Formula & System & Theory & Voronoi spin population of the atom [electrons] \\
\hline
4H-SiC & pair made of Cl substituting for C and vanadium substituting for Si, 4H polytype, charge +2, spin 1, on the quasi-cubic site of C and the quasi-cubic site of Si, about C3v symmetry, nucleus: Si with 4 C at 1.85 to 1.93 Å, 2.68 Å from the atom with the most spin, mean of 3 alike & DD-PBE0 on HSE06 geometries & 0.019 \\